First-principles data

an extra Al atom in organosilicate glass (SiCOH) with two methyl groups to three Si, charge 0, mean over cells' lowest sites; DFT (r2SCAN) (remark: the glass is a bond-switching model); q_Bader(Al): 2.10 e; total magnetic moment: 1 Bohr magnetons
SiO2 (amorphous, Si-CH3 coverage 4.1 nm⁻²), Al atom (bonded to 3 C, and to O of the surface) of intact adsorbed AlEt3, coverage 0.69 per nm²; r2SCAN on r2SCAN+rVV10 geometries (remark: one small patch, and a learned potential made the glass; at best metastable, as a reacted form is lower); initial-state Bader charge of Al (no core hole): 2.29 e; Bader charge on Al in the core-hole state, including the charge of the hole: 2.32 e; adsorbate's uptake of Bader electrons in response to core ionisation (overstates the charge transfer): 0.12
clean Al(111), surface Al atom (bonded to 9 Al, and to Mo of the adsorbate; 0.1 Å above the adsorbate-free surface's top heavy atom; one of 3 alike) beside the adsorbed product of the step Mo(CO)6 → Mo(CO)5* + CO*, coverage 0.91 per nm²; r2SCAN on r2SCAN+rVV10 geometries (remark: the product may have lower forms); initial-state Bader charge of Al (no core hole): 0.16 e; Bader charge on Al in the core-hole state, including the charge of the hole: -1.19 e; max–min spread in initial-state Al 2p3/2 chemical shifts among like atoms: 0.05 eV
β-Si3N4 [P63/m], Al on Si's site next to a vacancy of N, charge 0, on the N site with 3 Si at 1.73 Å, atom: Al with 3 N at 1.81 Å, part of the defect; DFT (r2SCAN) (remark: the vacancy's electrons may be shared out unevenly); ground-state partial charge on aluminum from Bader analysis: 2.34 e
amorphous Al2O3 with a surface OH density of 7.2 nm⁻², surface Al atom (bonded to 5 O, and to Br of the adsorbate; 2.0 Å below the adsorbate-free surface's top heavy atom) beside intact adsorbed HfBr4, coverage 0.90 per nm²; r2SCAN on r2SCAN+rVV10 geometries (remark: one small patch, and a learned potential made the glass; the surface is metastable, as it has a lower form; a bond of the surface opens); initial-state Bader charge of Al (no core hole): 2.50 e; Bader charge on Al in the core-hole state, including the charge of the hole: 2.85 e
amorphous Al2O3 capacitor with TaN(001) electrodes and 4.8 excess O atoms per nm², Al atom (bonded to 5 O at 1.74 to 2.14 Å; 5.4 Å into the amorphous Al2O3 from the electrode's outer plane) in a stack; DFT (r2SCAN) (remark: one small model of the interface; the stack has a lower, rebuilt form); ground-state atoms-in-molecules (AIM) charge on Al: 2.59 e; electron gain on the core-hole atom in bands within about 1 eV of the Fermi level: 0.07
InGaZnO4 [P2/m], Al_Zn-Mg_Zn pair, Ga and Zn ordered in rows, charge +1, atom: Al with 5 O at 1.79 to 2.23 Å, part of the defect; DFT (r2SCAN); ground-state partial charge on aluminum from Bader analysis: 2.50 e
TaB2 [P6/mmm], vacancy-mediated Al diffusion, on Ta's site, paired with a vacancy of Ta; DFT (r2SCAN); q_Bader(Al) at the transition state: 2.27 e; transition-state aluminum magnetic moment: 0.0 Bohr magnetons; relaxation volume ΔV_rel at the transition state: 2.2 Å3; shortest Al–B separation in the transition-state geometry: 2.20 angstrom; shortest Al–Ta separation in the transition-state geometry: 2.47 angstrom
pristine NiAl(110), surface Al atom (bonded to 6 Ni and 2 Al, and to C and Al of the adsorbate; 0.3 Å above the adsorbate-free surface's top heavy atom) beside intact adsorbed AlEt3, coverage 1.08 per nm²; r2SCAN on r2SCAN+rVV10 geometries; initial-state Bader charge of Al (no core hole): 1.76 e; Bader charge on Al in the core-hole state, including the charge of the hole: 0.24 e
gaseous (ethyldimethylamine)trihydridoaluminium (AlH3(NEtMe2)), Al atom (bonded to 3 H and N), isolated molecule; r2SCAN on r2SCAN+rVV10 geometries; initial-state Bader charge of Al (no core hole): 2.21 e; Bader charge on Al in the core-hole state, including the charge of the hole: 2.20 e
Al on Ta's site in amorphous TaB2, mean over sites; DFT (r2SCAN) (remark: a learned potential made the glass); q_Bader(Al): 2.19 e; V_Bader(Al): 5.0 Å3; local moment on the Al atom: 0.0 Bohr magnetons; shortest interatomic distance from Al: 2.18 angstrom
Ru(0001), with a quarter layer of O in hcp hollows (2×2), Al atom (in CH3Al; bonded to C, and to O and 2 Ru of the surface) of reacted AlHMe2 (split into CH4Al (on O and Ru) and CH3 (on Ru)), coverage 0.99 per nm²; r2SCAN on r2SCAN+rVV10 geometries (remark: other products may be lower); initial-state Bader charge of Al (no core hole): 2.18 e; Bader charge on Al in the core-hole state, including the charge of the hole: 1.60 e; adsorbate's uptake of Bader electrons in response to core ionisation (overstates the charge transfer): 1.41
diamond-cubic Ge [Fd-3m], Al on Ge's site next to C on Ge's site, at the measured lattice, charge -1, atom: Al with 1 C at 2.06 Å and 3 Ge at 2.50 to 2.51 Å, part of the defect; DFT (r2SCAN); ground-state partial charge on aluminum from Bader analysis: 1.95 e
one Al atom on free-standing pristine monolayer 1H-WSe2, at 2% biaxial tension, where it lands; r2SCAN+rVV10; q_Bader(Al): 0.89 e; closest Al–Se distance: 2.70 angstrom
clean Ir(111), Al atom (bonded to 2 C and Cl, and to 3 Ir of the surface) of intact adsorbed AlMe2Cl, coverage 0.98 per nm²; r2SCAN on r2SCAN+rVV10 geometries (remark: partly dissociated, with a bond stretched by over 18%); initial-state Bader charge of Al (no core hole): 2.23 e; Bader charge on Al in the core-hole state, including the charge of the hole: 1.82 e; adsorbate's uptake of Bader electrons in response to core ionisation (overstates the charge transfer): 1.15
single interstitial Al atom in a-Ta2O5, charge +3, mean over cells; DFT (r2SCAN) (remark: a learned potential made the glass); Bader charge of Al at the highest-energy point of the migration path: 2.58 e; saddle-point net spin moment for migration: 0 Bohr magnetons; nearest-neighbour distance of Al at the migration saddle point: 1.71 angstrom; E_strain(TS) of the amorphous host, migration: 6.63 eV
amorphous Ru37Ta37N26 with one Ru atom replaced by Al, mean over sites; DFT (r2SCAN) (remark: a learned potential made the glass); q_Bader(Al): 1.46 e; V_Bader(Al): 8.1 Å3; local moment on the Al atom: 0.0 Bohr magnetons; shortest interatomic distance from Al: 2.52 angstrom
TiN(111) with a mixed O/OH termination (O:OH = 2:1) filling all sites of the next N layer, Al atom (in C5H14AlO; bonded to O and 2 C, and to O of the surface) of reacted AlMe2(OiPr) (turned into C5H14AlO (with H from the slab, on O)), coverage 1.08 per nm²; r2SCAN on r2SCAN+rVV10 geometries (remark: an idealized termination; other products may be lower); initial-state Bader charge of Al (no core hole): 2.38 e
gaseous aluminium triiodide (AlI3), Al atom (bonded to 3 I), isolated molecule; r2SCAN on r2SCAN+rVV10 geometries; initial-state Bader charge of Al (no core hole): 2.09 e; Bader charge on Al in the core-hole state, including the charge of the hole: 1.41 e
pristine RuAl(110), surface Al atom (bonded to 6 Ru and 3 Al, and to Cl of the adsorbate; level with the adsorbate-free surface's top heavy atom) beside reacted HCl (split into Cl (on Al and Ru) and H (on Ru)), coverage 1.00 per nm²; r2SCAN on r2SCAN+rVV10 geometries (remark: other products may be lower); initial-state Bader charge of Al (no core hole): 1.88 e; Bader charge on Al in the core-hole state, including the charge of the hole: 0.55 e
one Al atom on free-standing pristine hexagonal bilayer SiO2, where it lands; r2SCAN+rVV10; q_Bader(Al): 0.07 e; Hirshfeld moment on Al: 0.87 Bohr magnetons; total magnetic moment: 1 Bohr magnetons; closest Al–O distance: 3.20 angstrom; closest Al–Si distance: 3.80 angstrom
single interstitial Al atom in a-Ta3N5, charge +3, mean over cells' lowest sites; DFT (r2SCAN) (remark: a learned potential made the glass); q_Bader(Al): 2.51 e; total magnetic moment: 0 Bohr magnetons
Cu [Fm-3m], Al on Cu's site at the top of the slip by 1/6[11-2] on (111); DFT (r2SCAN); net atomic charge of Al from Bader analysis, site nearest the fault plane: 1.72 e; shortest interatomic distance from Al at the site adjacent to the fault plane (closest site): 2.489 angstrom; Bader charge of Al far from the fault: 1.75 e; Al nearest-neighbour distance far from the fault plane: 2.541 angstrom; ΔV_rel at a site remote from the fault plane: 2.6 Å3
single Al adatom on freestanding monolayer graphene with a divacancy edged by 4 alternating N and O dopants, where it lands; r2SCAN+rVV10; q_Bader(Al): 1.83 e; Hirshfeld moment on Al: 0.68 Bohr magnetons; total magnetic moment: 1 Bohr magnetons; closest Al–N distance: 1.94 angstrom; closest Al–O distance: 1.99 angstrom
pristine AlN(10-10), surface Al atom (bonded to 3 N, and to O of the adsorbate; 0.1 Å below the adsorbate-free surface's top heavy atom) beside intact adsorbed MeOH, coverage 1.08 per nm²; r2SCAN on r2SCAN+rVV10 geometries (remark: at best metastable, as a reacted form is lower); initial-state Bader charge of Al (no core hole): 2.41 e; Bader charge on Al in the core-hole state, including the charge of the hole: 2.73 e
gaseous tris(diethylamido)aluminium (Al(NEt2)3), Al atom (bonded to 3 N), isolated molecule; r2SCAN on r2SCAN+rVV10 geometries; initial-state Bader charge of Al (no core hole): 2.35 e; Bader charge on Al in the core-hole state, including the charge of the hole: 2.56 e
single interstitial Al atom in a-La2O3, charge +3, mean over cells' lowest sites; DFT (r2SCAN) (remark: a learned potential made the glass); q_Bader(Al): 2.55 e; total magnetic moment: 0 Bohr magnetons
NbN [P-6m2], Al_Nb center; DFT (r2SCAN); Al Bader charge: 2.33 e; atomic magnetic moment of aluminum: 0.0 Bohr magnetons; defect relaxation volume: -2.9 Å3; nearest Al–N separation: 2.22 angstrom; nearest Al–Nb separation: 2.86 angstrom
amorphous BN (sp²-bonded) containing one interstitial Al atom, charge +1, mean over cells' lowest sites; DFT (r2SCAN) (remark: the glass is a bond-switching model); q_Bader(Al): 2.42 e; total magnetic moment: 0 Bohr magnetons
ZnSe [F-43m], Al substituting for Zn at an intrinsic stacking fault (ISF) on (111), charge +1; DFT (r2SCAN); net atomic charge of Al from Bader analysis, site nearest the fault plane: 2.25 e; shortest interatomic distance from Al at the site adjacent to the fault plane (closest site): 2.417 angstrom; Bader charge of Al far from the fault: 2.24 e; Al nearest-neighbour distance far from the fault plane: 2.415 angstrom
amorphous Ru50Ti50 with one Ru atom replaced by Al, mean over sites; DFT (r2SCAN) (remark: a learned potential made the glass); q_Bader(Al): 0.81 e; V_Bader(Al): 11.4 Å3; local moment on the Al atom: 0.0 Bohr magnetons; shortest interatomic distance from Al: 2.50 angstrom
clean Si-Co-Si trilayer-terminated CoSi2(111), Al atom (in CH3Al; bonded to C, and to 3 Si and 3 Co of the surface) of reacted AlMe3 (split into CH3Al (on Co and Si) and 2 × CH3 (on Si)), coverage 0.91 per nm²; r2SCAN on r2SCAN+rVV10 geometries (remark: other products may be lower); initial-state Bader charge of Al (no core hole): 2.06 e; Bader charge on Al in the core-hole state, including the charge of the hole: 0.84 e; adsorbate's uptake of Bader electrons in response to core ionisation (overstates the charge transfer): 2.07